Simulation summary

Calculations on the reaction O-Si(OH)(OEt)2* + H2O → O-Si(OH)2(OEt)* + EtOH (co-reactant's ligand exchange; following O-H* + Si(OEt)4 → O-Si(OEt)3* + EtOH and then O-Si(OEt)3* + H2O → O-Si(OH)(OEt)2* + EtOH; the grafted Si is bonded to one O of the surface) on (101) face of α-cristobalite (SiO<sub>2</sub>) bearing 4.9 single silanols (≡Si–OH) per square nanometre (simulation cell of area 1.63 nm²) with HSE06-D3(BJ)//r2SCAN+rVV10 yield a calculated gap of the thin slab with its surface states (before the step) of 6.96 eV, a highest occupied level of the slab (before the step, relative to vacuum) of -8.05 eV, a lowest unoccupied level of the slab (before the step, relative to vacuum) of -1.09 eV, a calculated gap of the thin slab with its surface states (at the transition state) of 6.11 eV, a calculated gap of the thin slab with its surface states (after the step, with any gaseous product gone) of 6.86 eV and a highest occupied level of the slab (after the step, with any gaseous product gone, relative to vacuum) of -8.04 eV.